* RhNiSi2 (space group P4mm), Sb substituting for Si (next to 4 Ni, 2 Rh and 4 Si), 1 in 16: MACE-MPA-0 (machine-learned potential) substitution energy 1.5 eV
* pyrite-type palladium pernitride, sulfur-for-nitrogen substitution (S(N)), 1 of 32 replaced: PBEsol (remark: doubtful) substitution energy 0.0 eV
* Co₇Al (space group Fm-3m), rhodium-for-cobalt substitution (Rh(Co)) (next to 12 Co), 1 of 28 replaced: N12 (remark: doubtful: it includes the strain energy of another functional's geometry) substitution energy -0.1 eV
* kyanite (Al2SiO5) (space group P-1), Cd substituting for Al (site 2 of 4), 1 in 8: MACE-MPA-0 (machine-learned potential) substitution energy 6.9 eV